rock-salt NbN; r²SCAN; average DOS within approximately ±0.2 eV of the Fermi level 0.427 states/eV per atom; average band velocity magnitude at E_F 8.954 10⁵ m/s
NbMoSe2S2 in No. 156; PBE+D3(BJ); average DOS within approximately ±0.2 eV of the Fermi level 0.469 states/eV per atom